DFT results

When an isolated pair of neutral Pd and Hg atoms (lowest electronic state found, spin-unrestricted) is calculated with scalar-relativistic CCSD(T) (remark: unlike r2SCAN's), the net number of unpaired spins (1 Å apart) is 0.00 and the net number of unpaired spins (1.2 Å apart) is 4.
When SiCl2I2* on the Si-terminated hexagonal MoSi2(10-11) surface is calculated with rev-vdW-DF2, the Cl-Si bond length within the adsorbate is 2.05 Å and the longest Si-I bond length within the adsorbate is 2.46 Å.
We ran PBE0-D3(BJ)//ωB97X-D3(BJ) on the ionizing electron–AlCl2(NC4H8) collision in the gas phase that yields the AlCl2 cation, a neutral NC4H8 fragment and 2 free electrons (ligand: pyrrolidino) (remark: not checked against measurements) and found that its thermochemical threshold energy at 0 K is 11.66 eV.
When F_O in amorphous In-Ga-Zn-O (In:Ga:Zn = 2:1:1) (charge +1, as a fluoride ion, with F bonded to In at 2.22 Å, In at 2.30 Å, In at 2.39 Å, Zn at 2.46 Å) is calculated with r²SCAN (remark: a learned potential made the glass), the highest harmonic wavenumber of the defect's atoms, with the host held is 321 cm-1 and the Bader charge of that F is -0.81 e.
We ran DD-RSH-CAM on a substitutional Hf impurity at the Si site (Hf_Si) in sinoite (disilicon dinitride oxide) and found that its zero phonon line (electron capture at charge +1) is 7.19 eV, its relaxation energy (electron capture at charge +1) is 1.31 eV, its mean phonon energy (electron capture at charge +1) is 94 meV, its lower bound on the Huang Rhys factor (electron capture at charge +1) is 13.9, its classical barrier to nonradiative capture (electron capture at charge +1) is 6.60 eV and its emission peak if radiative (electron capture at charge +1) is 5.88 eV.
When the nearest metal to an H on metal at an O vacancy holding two H (charge +2) in amorphous oxide with a metal composition of In:Ga:Zn = 1:1:2 is calculated with r2SCAN ΔSCF (remark: not checked against measurements; a learned potential made the glass; some sites include a lasting rearrangement of the glass), the scatter (1σ) of the core-level Zn 2p binding-energy shift (over 4 sites where that is Zn) is 0.26 eV.
We ran r2SCAN-D4//ωB97X-D3(BJ) on gaseous AsS (name: arsenic monosulfide) (remark: not checked against measurements) and found that its vertical ionization energy is 8.05 eV, its adiabatic ionization energy is 8.02 eV, its vertical electron affinity is 1.56 eV, its adiabatic electron affinity is 1.74 eV and its anion vertical detachment energy is 1.82 eV.
We ran PBEsol ΔSCF on r2SCAN geometries on a substitutional C impurity at the Si site adjacent to a missing O atom (C_Si–V_O) in low quartz (silica) (charge +2, atom: O with 1 C at 1.29 Å and 1 Si at 1.73 Å, 1.3 Å from the defect) (remark: such values missed their lab check; an unsure alignment) and found that its core-level O 1s binding-energy shift (relative to the perfect crystal) is 3.52 eV.
We ran HSE on N on O's site in amorphous In-Ga-Zn oxide (In:Ga:Zn = 3:1:1) (at an O site originally bonded to Ga at 1.85 Å, Ga at 1.95 Å, In at 2.16 Å) (remark: a learned potential made the glass; not checked against measurements, and a related check on crystals missed; the RPA puts such levels lower in energy; one site in one model) and found that its transition level below conduction band (+1/-1) is -0.14 eV.
We ran rev-vdW-DF2 on the reaction Ti(CH2)Cl3* → TiCl3* + CH2* on Si-terminated C49-TiSi2(021) (axes a < c < b) and found that its Ti-C distance in the transition state (breaking bond) is 3.02 Å, its magnitude of the transition state's imaginary frequency (rigid slab) is 57 cm-1, its net Bader charge on the adsorbate in the transition state is -1.01 e and its zero-point correction to the forward barrier is -0.01 eV.
We ran scalar-relativistic r2SCAN on a pair of neutral Ar and Se atoms in vacuum (lowest electronic state found, unrestricted calculation) and found that its expectation value of S² (0.5 Å apart) is 6.01, its expectation value of S² (0.6 Å apart) is 6.01, its expectation value of S² (0.7 Å apart) is 6.01, its expectation value of S² (0.8 Å apart) is 0.00, its expectation value of S² (0.9 Å apart) is 0.00 and its expectation value of S² (1 Å apart) is 0.00.
When the gas-phase reaction Zr(NEtMe)4 + H2S → Zr(NEtMe)3(SH) + HNEtMe is calculated with PBE0-D3(BJ) (remark: not checked against measurements; the barrier from the reactants' complex may be much higher), the activation enthalpy at 298 K (one step, from separated reactants) is -9.3 kJ/mol and the activation entropy at 298 K and 1 bar (one step, from separated reactants) is -169 J/(mol K).
When the gas-phase dissociative electron attachment e⁻ + Co(CO)2(NO)(CNMe) → Co(CO)2(CNMe) + NO⁻ (CNMe: methyl isocyanide) is calculated with ωB97M-V//ωB97X-D3(BJ) (remark: not checked against measurements; spin-contaminated), the thermochemical threshold energy at 0 K is 1.53 eV.
When an O atom (bonded to 3 In at 1.99 to 2.16 Å) in amorphous oxide with a metal composition of In:Ga:Zn = 10:1:1 (undefected host, quenched structure no. 4) is calculated with r2SCAN with semicore states (remark: such values missed their lab check; a learned potential made the glass; the sign means little, as η is near 1), the quadrupole coupling C_Q of ¹⁷O is 4.32 MHz.
When the gas-phase ligand exchange Ir(MeCp)(chd) + AlH3 → IrH(chd) + AlH2(MeCp) (chd: 1,3-cyclohexadiene) is calculated with transition-state theory with Eckart tunneling on ωB97M-V//ωB97X-D3(BJ) (remark: not checked against measurements; in ωB97M-V at 300 °C it's limited by the products' separation, so only an upper bound), the log10 of the rate constant in cm³ molecule⁻¹ s⁻¹ (100 °C, high-pressure limit) is -29.4, the log10 of the rate constant in cm³ molecule⁻¹ s⁻¹ (200 °C, high-pressure limit) is -24.6, the log10 of the rate constant in cm³ molecule⁻¹ s⁻¹ (300 °C, high-pressure limit) is -21.4 and the log10 of the rate constant in cm³ molecule⁻¹ s⁻¹ (400 °C, high-pressure limit) is -19.1.
We ran RPBE//rev-vdW-DF2 on CH3CH2CH2C* → CH3CH2CHC* + H* on Ru(0001) and found that its activation barrier from the adsorbed reactant is 0.43 eV.
When a Ga atom (bonded to 5 O at 1.82 to 2.09 Å) in amorphous In-Ga-Zn oxide (In:Ga:Zn = 1:3:6) (defect-free, quenched sample 2) is calculated with LAK on r2SCAN geometries (remark: such values missed their lab check; a learned potential made the glass), the quadrupole coupling C_Q of ⁷¹Ga is -22.8 MHz.
We ran RPBE//rev-vdW-DF2 on the surface reaction Al(CH3)2Cl2_ads → Al(CH3)2Cl_ads + Cl_ads on RhAl(110), Al/Rh termination (remark: this method puts whole depositions too far uphill) and found that its reaction energy (each species adsorbed separately) is -0.18 eV.
We ran GGA-PBEsol on Sb on Be's site in wurtzite BeO in P63mc (charge +1) and found that its distance from Sb to O (the 3 nearest O) is 2.02 Å, its stretching force constant between Sb and O (the 3 nearest O) is 15.2 eV/Å², its distance from Sb to O (the 4th nearest O) is 2.13 Å and its stretching force constant between Sb and O (the 4th nearest O) is 7.5 eV/Å².
We ran scalar-relativistic r2SCAN on a pair of neutral S and Pd atoms in vacuum (lowest-energy electronic solution found) and found that its highest occupied orbital energy (0.6 Å apart) is -6.25 eV, its highest occupied orbital energy (0.7 Å apart) is -6.86 eV, its highest occupied orbital energy (0.8 Å apart) is -5.52 eV, its highest occupied orbital energy (0.9 Å apart) is -5.52 eV, its highest occupied orbital energy (1 Å apart) is -5.08 eV and its highest occupied orbital energy (1.1 Å apart) is -5.03 eV.
We ran r2SCAN + defect scattering theory on a missing Al atom (V_Al) in OsAl in #221 (remark: not checked against measurements; spin-orbit coupling would change it) and found that its residual resistivity in the dilute limit is 6.23 μΩ cm per at.%.
We ran TASK on interstitial hydrogen near the interface between amorphous Al2O3 and the underlying amorphous In3GaZn2O8 (z = 5.8 Å into a-Al2O3 (z = 0 at interface 1), nearest bonded atoms 1 O at q = +1 and 2 Al at q = -1) (remark: one site in one model; its depth differs with its charge; the same calculation in HSE06 missed its lab check) and found that its effective correlation energy U (charge 0) is -3.31 eV.
When SiGe (F-43m) at a substitutional Tl doping level of 7.3×10²⁰ cm⁻³ (Ge-site dopant fraction x = 3.12%) (ordered alloy phase, periodic dopants in the neutral charge state, undoped r2SCAN lattice vectors, spin-orbit effects omitted) is calculated with r²SCAN (remark: the same calculation in HSE06 missed its lab check), the optical effective mass of the holes is 0.322 m_e and the unscreened plasma energy is 1.77 eV.
We ran HSE on a substitutional Mg impurity at the Zr site (Mg_Zr) in monoclinic zirconia (lowest-energy configuration for each charge state) (remark: not checked against measurements) and found that its relaxation volume (charge 0) is -1.0 Å³, its slope of the formation energy with tensile biaxial strain in the (001) plane (charge 0) is 29 meV/% and its slope of the formation energy with tensile strain under uniaxial stress along [100] (charge 0) is -28 meV/%.